{"compound": "monoclinic ordered Si0.5Ge0.3125Sn0.1875", "space_group": "Cm", "method": "hybrid DFT (HSE06)", "density of states N(E) averaged over approximately EF ± 0.4 eV [states/eV per atom]": 0.043}
{"compound": "monoclinic palladium nickel germanide (PdNi7Ge4)", "space_group": "Pm", "system": "Ir-for-Ni substitution (site 2 of 7), substituted fraction x = 1/14", "method": "vdW-DF", "density of states N(E) averaged over approximately EF ± 0.4 eV [states/eV per atom]": 0.451}
{"compound": "tetragonal Ru3IrNiAl5 intermetallic", "space_group": "P4mm", "system": "Fe-for-Ni substitution, substituted fraction x = 1/4", "method": "DFT-PBEsol", "density of states N(E) averaged over approximately EF ± 0.4 eV [states/eV per atom]": 0.543, "spin polarization near the Fermi level [%]": -6.15}
{"compound": "hexagonal NbCu2 intermetallic", "space_group": "P6/mmm", "method": "rMS-RPBEl", "remark": "doubtful", "density of states N(E) averaged over approximately EF ± 0.4 eV [states/eV per atom]": 0.311}
{"compound": "hexagonal tantalum nitride (TaN)", "space_group": "P-62m", "method": "rVV10", "density of states N(E) averaged over approximately EF ± 0.4 eV [states/eV per atom]": 0.111}
{"compound": "monoclinic Ag8In2Ga intermetallic", "space_group": "C2/m", "method": "DFT (r2SCAN)", "density of states N(E) averaged over approximately EF ± 0.4 eV [states/eV per atom]": 0.269, "enthalpy of mixing ΔH_mix from the C2/m end members Ag8In3 and Ag8Ga3 [meV/atom]": 4.640}
{"compound": "tetragonal TaRu3IrCo3 intermetallic", "space_group": "P-4m2", "method": "hybrid DFT (HSE06)", "density of states N(E) averaged over approximately EF ± 0.4 eV [states/eV per atom]": 0.660}
{"compound": "Ta3WMo8", "space_group": "Immm", "method": "r2SCAN+rVV10", "density of states N(E) averaged over approximately EF ± 0.4 eV [states/eV per atom]": 0.444}